DFT results

| Compound | Space group | System | Theory | Remark | Result |
|---|---|---|---|---|---|
| Pd2Si | P-62m | dissolved Sn, rich limits set by the pure elements or spontaneous vacancies, ignoring other compounds | RPBE on r2SCAN geometries | not checked against measurements; a lower, disordered structure isn't counted; this route is in doubt | equilibrium activation energy of diffusion as an interstitial, from its most stable site (Pd-rich) 4.67 eV; equilibrium activation energy of diffusion as an interstitial, from its most stable site (Si-rich) 2.84 eV |
| O vacancy plus F close to the interface between SiO2 and a polar face of GaN | - | 1.4 Å from the N-face GaN (000-1) interface (interface 2) into the amorphous SiO2 | r²SCAN | one site in one model; includes a wider rearrangement of the stack; not checked against measurements | binding energy (positive if bound) relative to a free F atom (Fermi level at the VBM of GaN) 3.46 eV; binding energy (positive if bound) relative to a free F atom (Fermi level at mid-gap of GaN) 4.64 eV |
| Si vacancy near the SiO2/4H-SiC interface, with SiO2 on both polar faces | - | 0.7 Å deep in 4H-SiC, interface 1, Si-face (0001) 4H-SiC/SiO2 | HSE | one site in one model; the defect moves or rebonds away from this site; includes a wider rearrangement of the stack; this method missed its lab check | transition level above valence band of 4H-SiC (+2/+1) 1.17 eV; transition level above valence band of 4H-SiC (+1/0) 2.22 eV; transition level above valence band of 4H-SiC (+1/-2) 2.27 eV; transition level above valence band of 4H-SiC (0/-2) 2.29 eV |
| hexagonal TiB2 | P6/mmm | diffusion of interstitial Ge | RPBE on r2SCAN geometries | not checked against measurements; may not be converged with the cell's size | solution energy at the highest saddle (against bulk Ge) 13.00 eV |
| MgO | Fm-3m | B on Mg's site next to Ti on Mg's site, charge -1, spin 1, about Cs symmetry, nucleus: O with 4 Mg at 1.89 to 2.09 Å and 1 Ti at 2.08 Å, 2.08 Å from the atom with the most spin | r2SCAN on HSE06 geometries | - | quadrupole coupling eQVzz/h of ¹⁷O 3.86 MHz; net spin on the atom (in its Voronoi cell) -0.005 electrons |
| cuprite (Cu2O) | - | Cl–Zn complex (Cl(O)–Zn(Cu)), ground-state structure at each charge state q | DD-r2SCAN | not checked against measurements | lowest principal value of the elastic dipole (positive if it expands the crystal) (charge 0) -0.4 eV; middle principal value of the elastic dipole (positive if it expands the crystal) (charge 0) 3.2 eV; highest principal value of the elastic dipole (positive if it expands the crystal) (charge 0) 7.3 eV |
| zinc-blende GaP | F-43m | Li on Ga's site, charge -1, spin 1/2, about C3v symmetry, nucleus: P with 3 Ga at 2.34 Å and 1 Li at 2.54 Å, with the most spin | DD-PBE0 on HSE06 geometries | the isotropic part lacks core polarization | isotropic ³¹P hyperfine coupling a 97.4 MHz; axial ³¹P hyperfine coupling b (A∥ = a + 2b) 129 MHz |
| clean θ-TaN(0001) slab terminated in Ta | - | ordered monolayer of the amine C10H6F17N (R-NH2 → RNH2*, R = 1H,1H,2H,2H-perfluorodecyl), surface density 2.69 molecules per nm², 1 in each cell | rev-vdW-DF2 | not checked against measurements | work function of the uncoated surface 5.29 eV |
| AlN | - | Hf–Mg complex (Hf(Al)–Mg(Al)), charge -1, spin 1/2, about Cs symmetry, nucleus: Al with 4 N at 1.87 to 1.90 Å, 5.27 Å from the atom with the most spin | r2SCAN on HSE06 geometries | - | quadrupole coupling eQVzz/h of ²⁷Al 2.15 MHz; net spin on the atom (in its Voronoi cell) 0.009 electrons |
| bare (-111) surface of monoclinic HfO2 | - | surface Hf atom (bonded to 6 O, and to Cl of the adsorbate; 1.3 Å below the adsorbate-free surface's top heavy atom; one of 2 alike) beside intact adsorbed MoOCl4, adsorbed at an areal density of 0.76/nm² | r2SCAN ΔSCF on r2SCAN+rVV10 geometries | its lab check passed, but had no case like this; its calibration, in a metal, may not carry over; less sure for a transition metal in a compound | core-level Hf 4f7/2 binding energy (from the vacuum level of the adsorbate-free surface, calibrated to one measured line) 21.62 eV |
| GaN | - | Cd–S complex (Cd(Ga)–S(N)), charge state +1, total spin 1/2, approximate point group C1 | PBEsol on HSE06 geometries | - | net spin on all the Cd atoms 0.03 electrons; net spin on all the Ga atoms 0.01 electrons; net spin on all the N atoms 0.95 electrons; net spin on all the S atoms 0.01 electrons |
| amorphous-phase Ga2O3 | - | one N2 molecule, lowest-energy solute site in one amorphous cell, centred 2.36 Å from the nearest atom of the solute-free host, minimum solute–host separation r(N–O) = 2.37 Å | r2SCAN+rVV10 | not checked against measurements; a learned potential made the glass | solution energy (from the free gas, negative if bound) 0.78 eV; zero-point correction to the solution energy 0.07 eV |
| the reaction CCCH2CC(O)O* → CCH2CC(O)O* + C* on Ir(100) | - | - | rev-vdW-DF2 | not checked against measurements | reaction energy (each species adsorbed separately) -0.57 eV |
| reaction Mo((CH3)3CN)2Cl2* → Mo((CH3)3CN)Cl2* + (CH3)3CN* on Mo(110) precovered with 9.1 CO per nm² | - | 1.75 nm² surface supercell | RPBE//rev-vdW-DF2 | the barrier may be far too high, as the path may not begin at the reactant's lowest pose; the surface itself rearranges; the layer rearranges into a higher form than its reference, and a lower one may exist; any barrier to entering the layer is left out; only an estimate, as no saddle converged | energy of the transition state relative to the gas-phase reactant 3.21 eV |
| reactant complex (RC) for the ligand-exchange reaction WBr5 + Al(CH3)3 → W(CH3)Br4 + Al(CH3)2Br in the gas phase | - | calculated as a doublet | PW6B95-D3(BJ)//ωB97X-D3(BJ) | not checked against measurements; strong spin-orbit coupling is left out | enthalpy at 298 K relative to the separated reactants -38.1 kJ/mol |
| a-InZnO (In:Zn = 5:1) | - | O atom (bonded to 2 In and 2 Zn; 3.74 Å from the defect) at interstitial H (charge -1; as a hydroxyl; nearest metals Zn at 2.5 Å, Zn at 2.6 Å, In at 2.7 Å, In at 2.7 Å and In at 2.8 Å) | r²SCAN | not checked against measurements; a learned potential made the glass; it may ionize in a larger cell; metals trap two of the electrons, and in HSE06 such forms are almost never as stable as charge +1; without the cell's charged background, about 0.2 eV higher per unit of positive charge; with the core hole its sign may differ | initial-state O 1s binding-energy shift (relative to its element's mean in the defect-free film) 0.57 eV; initial-state O 1s binding-energy shift (relative to the same atom without the defect) -0.02 eV |